{"compound": "SnNa3Si3O9F", "space_group": "C2/m", "system": "at 600 kelvin", "method": "DFT (r2SCAN)", "κ_lat (a axis) [W/m-K]": 1.7, "lattice thermal conductivity κl in the b direction [W/m-K]": 1.6, "lattice thermal conductivity κl in the c direction [W/m-K]": 1.8}
{"compound": "TlErTe2", "space_group": "R-3m", "method": "r²SCAN+rVV10", "single-axis rms displacement u_rms (Tl, 298 K) [Å]": 0.150, "single-axis rms displacement u_rms (Er, 298 K) [Å]": 0.100, "single-axis rms displacement u_rms (Te, 298 K) [Å]": 0.101}
{"compound": "Zn2YLaAs2O2", "space_group": "P4mm", "system": "electrons", "method": "HSE06 with spin–orbit coupling", "thermoelectric power at 900 K and a carrier density of 1e+18 cm⁻³ [μV/K]": -616, "thermoelectric power at 900 K and a carrier density of 1e+19 cm⁻³ [μV/K]": -421, "thermoelectric power at 900 K and a carrier density of 1e+20 cm⁻³ [μV/K]": -246, "thermoelectric power at 900 K and a carrier density of 1e+21 cm⁻³ [μV/K]": -106}
{"compound": "BaGa2Se2S2", "space_group": "Cccm", "system": "at 600 K", "method": "r²SCAN+rVV10", "median MFP of heat-carrying phonons [nm]": 13, "median group velocity of heat-carrying phonons [km/s]": 1.9, "median phonon lifetime (heat-carrying modes) [ps]": 6.8}
{"compound": "AlAsS3", "space_group": "C2/m", "method": "r²SCAN+rVV10", "remark": "without LO-TO splitting", "maximum zone-center phonon frequency (no LO-TO splitting) [1/cm]": 485}
{"compound": "PrKGeSe4", "space_group": "P21", "method": "r²SCAN+rVV10 and r²SCAN", "remark": "signs depend on the cell's orientation", "piezoelectric stress coefficient e14 [C/m2]": -0.01, "piezoelectric stress coefficient e16 [C/m2]": 0.03, "piezoelectric stress coefficient e21 [C/m2]": -0.12, "piezoelectric stress coefficient e22 [C/m2]": -0.43, "piezoelectric stress coefficient e23 [C/m2]": 0.08, "piezoelectric stress coefficient e25 [C/m2]": 0.00}
{"compound": "Ca2GaAlO5", "space_group": "Ima2", "method": "DFT (r2SCAN)", "Ca phonon band center [1/cm]": 237, "Ga phonon band center [1/cm]": 253, "Al phonon band center [1/cm]": 394, "O phonon band center [1/cm]": 443}
{"compound": "Ti2Ba5N6", "space_group": "P-1", "method": "DFT (r2SCAN)", "wavenumber of the most intense infrared band [1/cm]": 594, "infrared intensity IIR of the strongest IR-active phonon [km/mol]": 3361, "sum of IR intensities [km/mol]": 17567, "maximum polar-mode LO frequency ωLO [1/cm]": 765}
{"compound": "ZnSr2F6", "space_group": "Cmce", "system": "electrons", "method": "HSE06 with spin–orbit coupling", "thermoelectric power at 900 K and a carrier density of 1e+18 cm⁻³ [μV/K]": -574, "thermoelectric power at 900 K and a carrier density of 1e+19 cm⁻³ [μV/K]": -376, "thermoelectric power at 900 K and a carrier density of 1e+20 cm⁻³ [μV/K]": -189, "thermoelectric power at 900 K and a carrier density of 1e+21 cm⁻³ [μV/K]": -56}
{"compound": "Ga3BN4", "space_group": "Cm", "method": "DFT (r2SCAN)", "percentage change in lattice constant a for a volume change of 1%": 0.28, "percent change in lattice parameter b per 1% change in volume": 0.41, "Δc/c0 in percent at a ΔV/V0 of 1%": 0.31}
{"compound": "Li14P2O3N6", "space_group": "P-3", "method": "DFT (r2SCAN)", "electron Fröhlich coupling constant": 1.74, "electron-polaron binding energy Eb [meV]": 156, "m*_pol (electron) [m_e]": 0.92, "valence-band Fröhlich constant": 4.29, "polaronic binding energy of a hole [meV]": 405, "effective longitudinal optical phonon frequency [meV]": 88}
{"compound": "SrV4O10", "space_group": "Cm", "method": "r²SCAN+U and HSE06", "wavenumber of the most intense infrared band [1/cm]": 486, "infrared intensity IIR of the strongest IR-active phonon [km/mol]": 5487, "sum of IR intensities [km/mol]": 18272, "maximum polar-mode LO frequency ωLO [1/cm]": 1043}